DFT results

Within r2SCAN, K3InCl6 in Fm-3m (at 1.5 GPa) is found to have a cell parameter a of 10.61 angstrom, a mass density of 2.471 g/cc, an average nearest-neighbor distance ⟨d_NN⟩ of 2.772 angstrom, a minimum distance from K to its nearest neighbors of 2.824 angstrom, a longest K bond length in the first coordination shell of 3.757 angstrom and a (V − V_0)/V_0 of -6.015 %.
Au7Ag3Sn2Bi3 in P3m1 (at 4.5 GPa) was studied in PBE, where its cell parameter a equals 4.574 angstrom, its lattice constant c equals 18.66 angstrom, its mass density equals 12.61 g/cc, its average nearest-neighbor distance ⟨d_NN⟩ equals 2.822 angstrom, its minimum distance from Sn to its nearest neighbors equals 2.781 angstrom and its longest Sn bond length in the first coordination shell equals 3.251 angstrom.
Pb5CdTe6 in C2/m was studied in PET-MAD-S 1.6 (machine-learned potential), where its bulk modulus B equals 39 GPa.
LiFeP in P4/nmm (+3% [001] uniaxial strain, lateral dimensions fixed) was studied in rSCAN, where its electronic DOS in a window of about ±0.2 eV centered on the Fermi energy equals 0.487 states/eV per atom.